compound  space group  system  functional  remark  surface energy referenced to the bulk and molecular H$_2$ [J/m²]
4H-germanium(0001) surface  -  H-terminated 20.0 Å slab  PBE  -  0.280
ordered Si$_{0.5}$Ge$_{0.5}$(0001) surface  R$\bar{3}$m  H-terminated 6.4 Å slab  PET-OMat-S (machine-learned potential)  -  0.202
c-silicon(111) surface  -  H-terminated 9.4 Å slab  PBEsol  -  0.151
3C-silicon carbide(110) surface  F$\bar{4}$3m  H-terminated 9.2 Å slab  PBE+D3(BJ)  doubtful: it includes the strain energy of another functional's geometry  0.221